Calculated properties

Fe₂AlSi [Fm-3m], (110)-oriented surface, d_slab = 3.9 Å / PBEsol (remark: doubtful) / theoretical band gap 0.00 eV
Hf2TiSnO8 [Cm] / HSE03 / theoretical band gap 4.38 eV